First-principles data

crystal & system & functional & remark & result \\
\hline
β-Si3N4 (0001) with surface densities of 6.0 nm⁻² for NH2 and 6.0 nm⁻² for NH & surface N atom (bonded to H and Si, and to Si of the adsorbate; accepting an H bond from N, donating an H bond to N; level with the adsorbate-free surface's top heavy atom) beside the adsorbed product of the step N-SiH(NMe2)2* + H → N-SiH(NMe2)* + HNMe2 (earlier: SiH(NMe2)3 binds at N-H and loses NMe2 as HNMe2), θ = 0.67 nm⁻² & r2SCAN ΔSCF on r2SCAN+rVV10 geometries & its lab check passed, but had no case like this; the product may have lower forms & core-level N 1s binding energy (from the vacuum level of the adsorbate-free surface, calibrated to one measured line) 401.32 eV; core-level N 1s binding-energy shift (relative to the substrate's own line) 0.90 eV; initial-state part of the N 1s shift (relative to the substrate's own line) 0.61 eV; final-state (screening) part of the N 1s shift (relative to the substrate's own line) 0.29 eV \\
H interstitial in amorphous In-Si-Zn-O (In:Si:Zn = 3:1:2) & charge +1 (hydroxyl), O–In bond lengths 2.08 and 2.19 Å, H to next O 1.62 Å & r2SCAN meta-GGA & a learned potential made the glass; this method's wavenumbers just missed their lab check & harmonic O-H stretch wavenumber 3055 cm-1; O-H bond length 0.997 Å; Bader charge of H 0.62 e \\
gaseous Al(SiH3)Cl2 & name: dichloro(silyl)aluminium & binary-encounter-Bethe (BEB) theory on G0W0 levels//ωB97X-D3(BJ) & not checked against measurements & electron energy at the peak of the ionization cross section 62 eV \\
stibnite antimony sulfide & Sn_{Sb}, 4c site, 5-fold coordinated by sulfur, average site–S distance 2.70 Å & r2SCAN+rVV10 & - & distance from the Sn atom to its nearest neighbour, S (charge +1) 2.41 Å; displacement of the Sn atom from the lattice site (charge +1) 0.53 Å \\